Calculated properties

RPBE//r2SCAN+rVV10 predicts that the reaction Al* + 3 F* + HI(g) → Al vacancy + AlF2I(g) + HF(g) at a top Al atom (originally bonded to 5 F) on α-AlF3 (11-20) (cell area 1.39 nm²) (remark: r2SCAN+rVV10 missed its lab check on which materials etch) has an overall reaction energy, normalised to the number of atoms removed of 2.51 eV.